Task: estimate the DFT-PBEsol result for Al-substituted polar orthorhombic Hf$_{0.5}$Zr$_{0.5}$O$_2$ with Al on 12.5% of cation sites and 3.12% of the O sites vacant to compensate it ((111) film at 0% biaxial strain, one quasi-random Hf14Zr14Al4O62 cell) (remark: not checked against measurements; a more distorted form of the stress-free polar phase is lower).
Answer: a-axis lattice constant 5.216 Å, cell parameter b 4.988 Å and c-axis length 5.031 Å

Q: What does DFT-HSE06 give for the point defect $\mathrm{H_{i}}$ in corundum-type gallium oxide (charge +1)?
A: The distance between H and its 2nd closest neighboring Ga atom is 2.20 Å, the H–Ga stretching force constant for the 2nd nearest Ga atom is 3.2 eV/Å², the H–O distance (3rd nearest O atom) is 2.26 Å, the H–O stretching force constant for the 3rd nearest O atom is -0.5 eV/Å², the H–Ga distance (3rd nearest Ga atom) is 2.37 Å and the H–Ga stretching force constant for the 3rd nearest Ga atom is 2.0 eV/Å².

Task: estimate the optB88-vdW//rev-vdW-DF2 result for the reaction Al(CH3)* → Al* + CH3* on Al/Ni-terminated NiAl(110) precovered with 12.8 Al per nm² (0.94 nm² cell) (remark: the same calculation in rev-vdW-DF2 missed its lab check on clean surfaces' barriers; the surface itself rearranges).
Answer: E$_a$,rev (from separately adsorbed products) 0.34 eV

Task: estimate the DFT-r2SCAN result for interstitial nickel diffusion in cubic cobalt disilicide (CoSi$_2$) (Fm-3m, No. 225).
Answer: nickel Bader net charge in the minimum-energy state -1.14 e, magnetic moment of Ni in the lowest-energy state 0.0 μB, relaxation volume in the lowest-energy state 3.4 Å³ and shortest Ni-Si distance in the lowest-energy state 2.32 Å

Task: estimate the HSE06 on r2SCAN+rVV10 geometries result for 4-layer WSe$_2$ with AbA CaC AbA BaB stacking (sites lettered from the bottom, anions in capitals) (remark: not checked against measurements).
Answer: average electrostatic potential at the atoms of layer 2 relative to those of layer 1 (layers numbered from the bottom) 51.2 mV, average electrostatic potential at the atoms of layer 3 relative to those of layer 2 (layers numbered from the bottom) -44.4 mV and average electrostatic potential at the atoms of layer 4 relative to those of layer 3 (layers numbered from the bottom) -8.1 mV

Q: What does HSE06-D3(BJ)//r2SCAN+rVV10 give for the etch step (*Si)2(*SiF)Si• + Cl2(g) → (*Si)2(*SiF)SiCl + Cl(g) (the dangling bond taking Cl from Cl2) on (2×1) Si(100) with F on every dimer atom, one each (1.18 nm² cell) (remark: this method missed its lab check on barriers; no saddle was found; other bonds change too; semilocal DFT tends to lower or remove radicals' barriers; the barrier from the intact adsorbed state is unknown; the path was followed in a higher electronic state)?
A: The largest cumulative energy rise from any state to a later one on the reaction and desorption pathway is 1.79 eV.

Q: What does ωB97X-D3(BJ) give for gaseous GaMe(OiPr) (name: isopropoxo(methyl)gallium)?
A: The zero-point vibrational energy is 3.639 eV.

Q: What does ωB97M-V//r2SCAN+rVV10 give for the reaction Hf* + 4 F* + 4 Sn(acac)2(g) → Hf vacancy + Hf(acac)4(g) + 4 SnF(acac)(g) at a top Hf atom (originally bonded to already come out onto the surface, 6.3 Å from its site, and has 6 F) on fluorinated monoclinic HfO2(-111), with 18.3 F per nm² (in a rebuilt form of the surface, 1.31 nm² cell) (remark: r2SCAN+rVV10 missed its lab check on which materials etch; the surface has many rebuilt forms, and lower ones may exist; the surface is metastable, as it has a lower form)?
A: The ΔE$_{overall}$ per atom removed is 1.92 eV.

Task: estimate the scalar-relativistic MP2 result for an isolated Br⁰–Hf⁰ atom pair (lowest electronic state found, relative to the separate atoms) (remark: not checked against measurements; lacks spin-orbit coupling, which matters here).
Answer: interatomic potential at 1.8 Å 2.610 eV

Task: estimate the DFT-r2SCAN result for Ni monovacancy in a-Zr$_{61}$Ni$_{39}$ (mean over sites) (remark: not checked against measurements; a learned potential made the glass; only 2 sites gave a value; sites were chosen for an easy hop of the host's atom).
Answer: Ni–vacancy exchange barrier for a neighbouring Ni atom 0.29 eV

Q: What does B2GP-PLYP-D3(BJ)//ωB97X-D3(BJ) give for gaseous IrO2F (name: fluorodioxoiridium) (remark: not checked against measurements; the double hybrid and the other functionals disagree; spin-contaminated)?
A: The vertical ionization potential is 12.23 eV.

Q: What does DFT-r2SCAN give for ZrO$_2$ with molybdenum on 12.5% of its cation sites and charge-compensating vacancies on 6.25% of its cation sites, in the polar orthorhombic Pca2_1 phase (stress-free, one quasi-random Zr26Mo4O64 cell, single domain, axis 1 the long one and 3 along the polarization as counted from fluorite) (remark: not checked against measurements)?
A: The C$_{44}$ is 61 GPa, the C$_{55}$ is 35 GPa and the C$_{66}$ is 68 GPa.